DFT results

PET-OMAD-S (machine-learned potential) run on Al2 As2 Ga1 Sb1 in P3m1 finished: softest optical mode frequency at q = 0 (negative if unstable) = 50.55 cm^-1
HSE06@PBE run on Li2Ge2O5 in Ccc2 finished: calculated energy band gap = 5.25 eV
GGA-PBEsol run on As2 Be1 La2 Te1 in P6̄m2 finished: conduction-band effective mass = 0.68 m0
r²SCAN run on C1 Ge1 W2 in P6₃/mmc finished: calculated energy band gap = 0.00 eV
DFT-LDA run on Ba2TaRuO6 in P4/mmm finished: average DOS within approximately ±0.2 eV of the Fermi level = 0.402 states/eV per atom, near-E_F spin polarization = -8.58 %, largest single-site spin moment (m_max) = 0.325 μ_B
LDA+U run on hematite (Fe₂O₃) (remark: doubtful: the run may have ended in a false, metastable or unconverged electronic or spin state) finished: largest single-site spin moment (m_max) = 4.089 μ_B; vs experiment: ordered moment = 5 μB (α, corundum, for Fe, approximate, neutron diffraction)
GGA-PBE run on Ga1 Lu1 Sn1 in Imma, at 4.5 GPa finished: mean atomic volume = 21.6 Å3/atom
GGA-PBEsol run on Ba2 O6 Sn1 Ti1 in P4/mmm, +1% biaxial strain in the (110) plane (remark: doubtful) finished: harmonic average of the effective mass of holes over crystal directions = 1.160 m0
GGA-PBEsol run on Ge1 O8 Si3 in Pmmm, at 10 GPa finished: calculated minimum vertical band gap = 4.364 eV
GW (G₀W₀@PBE) run on Al1 B1 N2 in P6̄m2 finished: calculated energy band gap = 4.32 eV
GGA-PBE run on F3 Mn1 Na1 in Pm3̄m (remark: not the ground state) finished: K_0 = 64 GPa
PET-OMAD-S (machine-learned potential) run on Al6 Ta1 Ti1 in Cmmm, -3% biaxial strain in the (010) plane finished: mean atomic volume = 14.8 Å3/atom
DFT-LDA run on Ge4 Pb1 Si2 Sn1 in I4̄, -1% biaxial strain in the (001) plane finished: calculated minimum vertical band gap = 0.434 eV
GGA-PBEsol run on CaCu5-type LaNi₅, at 16 GPa finished: a-axis lattice constant = 4.776 Å, unit cell dimension c = 3.825 Å, mass density = 9.503 g/cc, average nearest-neighbor distance = 2.424 Å, shortest center-to-vertex distance in the La coordination polyhedron = 2.757 Å, maximum first-shell bond length around lanthanum = 3.059 Å; vs experiment: LaNi5 (CaCu5 type, P6/mmm) at ambient pressure: a = 5.02, c = 3.988 Å; LaNi5 (P6/mmm) at ambient pressure: density = 8.3 g/cm³ (298 K, as-cast)
GGA-PBE run on Bi1 Fe4 Na1 O8 in R3m (remark: not the ground state) finished: ΔH_f = -1.16 eV/atom
PBE+D3(BJ) run on Sn3C2Ge in I-4m2, +1% uniaxial strain along [110] (remark: doubtful) finished: average DOS within approximately ±0.2 eV of the Fermi level = 0.094 states/eV per atom